Computed values

| Formula | Symmetry | Case | Functional | Result |
|---|---|---|---|---|
| monoclinic Bi2Sn6AuPd | P2 | (100) biaxial strain, ε = +2.4% | PBEsol | longest distance from Pd to its first shell of neighbours 2.894 Å; strain normal to the (100) plane -2.448 % |
| PdNiGe2 | Pmn21 | +2.25% biaxial strain in the (001) plane | r2SCAN | longest distance from Pd to its first shell of neighbours 2.972 Å; strain normal to the (001) plane -2.522 % |
| orthorhombic In3PdNi2 | Cmmm | - | r2SCAN | longest distance from Pd to its first shell of neighbours 2.751 Å |
| monoclinic PdCoSi2 | P21 | (001) biaxial strain, ε = +1% | PBE | longest distance from Pd to its first shell of neighbours 2.888 Å; strain normal to the (001) plane -1.239 % |
| orthorhombic Sn8AuPd | C222 | (100) biaxial strain, ε = -3% | r2SCAN | longest distance from Pd to its first shell of neighbours 2.806 Å; strain normal to the (100) plane 3.227 % |
| monoclinic Ni3PdGe2Si2 | Pm | (010) biaxial strain, ε = -0.75% | PBE | longest distance from Pd to its first shell of neighbours 2.890 Å; strain normal to the (010) plane 0.911 % |
| monoclinic Ni2Pd2SiGe3 | Pm | (001) biaxial strain, ε = +2% | PBEsol | longest distance from Pd to its first shell of neighbours 3.017 Å; strain normal to the (001) plane -2.415 % |
| monoclinic SnPdAg2 | Pm | (001) biaxial strain, ε = -1% | PBE | longest distance from Pd to its first shell of neighbours 3.092 Å; strain normal to the (001) plane 1.305 % |
| orthorhombic PdTiSi2 | Pmc21 | (100) biaxial strain, ε = -1% | PBEsol | longest distance from Pd to its first shell of neighbours 2.710 Å; strain normal to the (100) plane 1.257 % |
| orthorhombic NiPdGeSi | Pmn21 | (100) biaxial strain, ε = -1% | PBE | longest distance from Pd to its first shell of neighbours 2.831 Å; strain normal to the (100) plane 1.718 % |
| orthorhombic NiPdCoFe | Pmmm | uniaxially strained by +3% along [010] | PBEsol | longest distance from Pd to its first shell of neighbours 2.605 Å; mean transverse strain -1.073 % |
| monoclinic NiPdSi2 | P21/m | (001) biaxial strain, ε = +1% | PBEsol | longest distance from Pd to its first shell of neighbours 2.822 Å; strain normal to the (001) plane -1.195 % |
| monoclinic CuAu2Pd2Co | Pm | (001) biaxial strain, ε = -1% | PBE | longest distance from Pd to its first shell of neighbours 2.914 Å; strain normal to the (001) plane 0.887 % |
| orthorhombic PdCo3 | Imm2 | (010) biaxial strain, ε = -1.2% | PBEsol | longest distance from Pd to its first shell of neighbours 2.558 Å; strain normal to the (010) plane 0.741 % |
| orthorhombic AlPd4TiI2 | Imm2 | (001) biaxial strain, ε = +1.2% | PBE+D3(BJ) | longest distance from Pd to its first shell of neighbours 2.864 Å; strain normal to the (001) plane -1.606 % |
| monoclinic AgAu3Pd4 | C2/m | (100) biaxial strain, ε = -1.5% | PBE | longest distance from Pd to its first shell of neighbours 2.909 Å; strain normal to the (100) plane 1.952 % |
| orthorhombic PdPt5Ge2Si | Amm2 | (001) biaxial strain, ε = +2.4% | PBEsol | longest distance from Pd to its first shell of neighbours 2.884 Å; strain normal to the (001) plane -3.101 % |
| orthorhombic Pd2Mn | Pnma | - | PBEsol | longest distance from Pd to its first shell of neighbours 2.782 Å |
| orthorhombic PdPtSi2 | Pmn21 | (010) biaxial strain, ε = +2% | r2SCAN | longest distance from Pd to its first shell of neighbours 2.992 Å; strain normal to the (010) plane -1.503 % |
| orthorhombic Pd3Pt3GeSi2 | Amm2 | (001) biaxial strain, ε = +1.2% | PBEsol | longest distance from Pd to its first shell of neighbours 2.842 Å; strain normal to the (001) plane -1.853 % |
| orthorhombic NiPt2Pd | Pmmm | uniaxially strained by -1.2% along [010] | PBE | longest distance from Pd to its first shell of neighbours 2.786 Å; mean transverse strain 0.494 % |
| orthorhombic PdRuGe2 | Pmn21 | (100) biaxial strain, ε = +1.5% | r2SCAN | longest distance from Pd to its first shell of neighbours 2.622 Å; strain normal to the (100) plane -1.511 % |
| orthorhombic Ni3Pd2Co | Amm2 | (001) biaxial strain, ε = -3.6% | PBE | longest distance from Pd to its first shell of neighbours 2.687 Å; strain normal to the (001) plane 4.725 % |